{"formula": "orthorhombic tantalum oxide Ta2O5", "sg": "Cmmm, no. 65", "xc": "DFT (LDA)", "relative total energy (I4/mmm phase taken as zero) [meV per atom]": -187.3}
{"formula": "monoclinic niobium oxide Nb2O5", "sg": "P2/m, no. 10", "xc": "PBE+D2", "remark": "doubtful: it includes the strain energy of another functional's geometry", "relative total energy (I4/mmm phase taken as zero) [meV per atom]": -146.5}